Simulation summary

HSE06@PBE predicts that SnCaF6 in R-3 has a calculated bandgap energy of 7.7 eV.
PBEsol gives KNbO3 in Pm-3m (-2.4% uniaxial strain along [111], other dimensions held) a calculated bandgap energy of 1.5 eV.
PBE predicts that Lu5Cr2In4 in Pbam has a magnetic moment per atom of 0.6 μB/atom.
PBEsol predicts that ordered Ta0.5Nb0.5C in P-6 has a D(E) averaged from about 0.4 eV below to about 0.4 eV above EF of 0.536 states/eV per atom.
PBE predicts that Ge3As4 in P63 (remark: doubtful: it includes the strain energy of another functional's geometry) has a formation enthalpy of 0.2 eV per atom.
r2SCAN gives B2 RuTi ((110) in-plane biaxial strain of +0.8%) a lowest q = 0 optical phonon frequency ν_opt (minus sign if imaginary) of 219.4 cm-1.
MACE-MPA-0+D3(BJ) (machine-learned potential) gives ordered Ge1.5Si1.5N4 in Pm a formation enthalpy of -0.7 eV per atom.
PBEsol gives Al3Cd5 in Amm2 ((001) biaxial strain, ε∥ = -1.5%, ε⊥ = 0) an average nearest-neighbour interatomic distance of 2.772 Å, a shortest Cd–neighbor distance in the first coordination shell of 2.796 Å and a longest Cd bond length in the first coordination shell of 3.146 Å.